Simulation summary

[transition-state theory on r²SCAN+rVV10] amorphous TiO2 with 4.1 OH per nm², reaction O-H* + Ru(EtCp)2 → O-Ru(EtCp)* + EtCpH (Ru(EtCp)2 = bis(ethylcyclopentadienyl)ruthenium) at a full inhibitor layer of pyridine (bound by pyridine + H* → C5H6N*; 1.4 per nm²), less one molecule per cell,, 1.46 nm² cell, gas at 10 Pa (remark: not checked against measurements; one patch of a glass that a learned potential made; with estimated vibrations): log10 of the net rate per site in s⁻¹ at 150 °C, ignoring competing reactions = -11.0, log10 of the net rate per site in s⁻¹ at 250 °C, ignoring competing reactions = -9.2, log10 of the net rate per site in s⁻¹ at 350 °C, ignoring competing reactions = -7.9
[DFT (PBEsol)] cerium-doped Hf₀.₅Zr₀.₅O₂, monoclinic P21/c polymorph, 6.25% cation-site doping, in-plane cell vectors of the polar phase's (001) plane scaled by -2% biaxial strain, own orientation of lowest energy, one special quasi-random Hf₁₅Zr₁₅Ce₂O₆₄ cell (remark: not checked against measurements): energy above the polar Pca2_1 film = -30.3 meV per formula unit
[RPBE//rev-vdW-DF2] an adlayer of NO on Ru(10-11), 0.93 nm² cell: mean adsorption energy per adsorbate at 11.9 per nm² (negative values mean binding) = -1.98 eV, mean adsorption energy per adsorbate at 13.0 per nm² (negative values mean binding) = -1.86 eV, mean adsorption energy per adsorbate at 15.1 per nm² (negative values mean binding) = -1.59 eV
[DFT (r2SCAN)] alpha-quartz SiO2 [P3221], S on O's site next to interstitial H, charge +1, C1 symmetry, local vibrational mode: the highest of 2, mainly a stretch of S-H (remark: rough, as the stretch pulls hard on its neighbours): harmonic vibrational frequency = 2429 1/cm, harmonic LVM frequency ω after D-for-H substitution at the defect = 1748 1/cm, harmonic frequency with ³⁴S substituted for ³²S at a site 1.36 Å from the defect's H = 2427 1/cm
[ωB97M-V without VV10//ωB97X-D3(BJ)] gaseous RuH3, name: ruthenium trihydride: dipole moment μ = 2.55 D
[LAK on r²SCAN geometries] a-InGaZnO₄ (cooling rate 270 K/ps), O atom (bonded to 1 In and 2 Ga; 2.93 Å from the defect) at interstitial H (charge -1; as H on metal; nearest metals In at 1.7 Å, Zn at 3.0 Å, Ga at 3.2 Å, Zn at 3.4 Å and Zn at 3.5 Å) (remark: such values missed their lab check; a learned potential made the glass; usually not the lowest form at this charge): ¹⁷O quadrupole coupling constant (C_Q) = 3.60 MHz
[scalar-relativistic ωB97M-V] homonuclear pair of neutral thallium atoms in isolation, lowest state found, referenced to the free atoms (remark: not checked against measurements): two-body interaction energy at 0.45 Å separation = 8450.7 eV, two-body interaction energy at 0.5 Å separation = 5909.9 eV, two-body interaction energy at 0.6 Å separation = 3150.0 eV, two-body interaction energy at 0.7 Å separation = 1803.1 eV, two-body interaction energy at 0.8 Å separation = 1072.3 eV, two-body interaction energy at 0.9 Å separation = 659.3 eV
[ωB97M-V/C-PCM//B3LYP-D4 with no outer waters and a literature proton hydration energy] H⁺ release from aqueous [Cu(HO₂)(H₂O)₄]⁺ to form dissolved [Cu(HO₂)(OH)(H₂O)₃], ligand, in any protonation state: peroxide (remark: the same calculation in ωB97M-V/SMD missed its lab check): acid dissociation constant (pKa) at 25 °C = 6.8
[r²SCAN + SOC] delta-Ni2Al3 [P-3m1] (remark: not checked against measurements): areal ballistic conductance for transport normal to the (0001) plane = 0.414 ×10¹⁵ S/m², areal ballistic conductance for transport normal to the (101̄0) plane = 0.568 ×10¹⁵ S/m², areal ballistic conductance for transport normal to the (112̄0) plane = 0.563 ×10¹⁵ S/m², areal ballistic conductance for transport normal to the (101̄1) plane = 0.535 ×10¹⁵ S/m², average Sharvin conductance per unit area over all plane orientations = 0.525 ×10¹⁵ S/m²
[r²SCAN-D4//PBE0-D3(BJ)] gas-phase reaction TaH5 + NH3 → TaH4(NH2) + H2 (remark: not checked against measurements): ΔrH(298 K) = -150.8 kJ/mol
[r²SCAN+rVV10] a 5-atom Mo cluster on bare CoSi2(111), ending in a Si-Co-Si trilayer, unreacted with the surface (remark: this method missed its lab check; a larger cell may hold a lower, longer shape; rests on an intact structure that is metastable against reacting with the surface; the flat form isn't level): energy of the heaped or upright form less the flat-lying form = -0.07 eV
[HSEsol] gallium mononitride (GaN), defect pair of O replacing N and Li replacing Ga, lowest formation energy configuration for each q (remark: not checked against measurements): defect relaxation volume for q = 0 = 1.5 Å3, strain derivative of the formation energy in charge state 0 under tensile biaxial strain in the (001) plane = -72 meV/%, strain derivative of the defect formation energy for uniaxial stress along [100] (tensile strain positive), charge state 0, minimum over defect orientations = -25 meV/%, strain derivative of the defect formation energy for uniaxial stress along [100] (tensile strain positive), charge state 0, maximum over defect orientations = -22 meV/%